Computed values

Q: What does r2SCAN give for Fe6B2P (Immm, orthorhombic)?
A: The plasma frequency ω_p is 3.40 eV, the square root of the mean-square Fermi velocity is 2.84 ×10⁵ m/s, the ρ_0 × λ is 15.6 ×10⁻¹⁶ Ω m², the minimum plasma frequency is 3.13 eV, the largest intraband plasma frequency is 3.67 eV and the ρλ along the most favorable axis is 14.8 ×10⁻¹⁶ Ω m².

Q: What does r2SCAN give for Ti5Mn4Pt (P4/mmm, tetragonal)?
A: The DOS at E_F with SOC is 0.49 per eV per atom and the cohesive energy E_c including the spin-orbit interaction is 4.46 eV atom⁻¹.

Q: What does r2SCAN give for Ta5Mo (C2/m)?
A: The spectral width of the hyperbolic regime is 0.00 eV and the absorptive part ε_2 of the interband dielectric function averaged from 800 to 2500 nm is 30.

Task: estimate the r2SCAN result for Na5Bi(P2O7)2 (P-1).
Answer: electron effective mass 2.00 m_e